Computed values

Formula; Symmetry; Theory; Interband ε2 at 0.5 eV; Interband ε2 at 0.75 eV; Interband ε2 at 1 eV; Interband ε2 at 1.25 eV; Interband ε2 at 1.5 eV; Interband ε2 at 2 eV
Ag₆Au₅Ga; Immm, #71; r2SCAN; 88; 30; 18; 12; 9.2; 6.0
SrYAg₁₀; Pmmm, #47; r2SCAN; 71; 42; 25; 19; 13; 6.3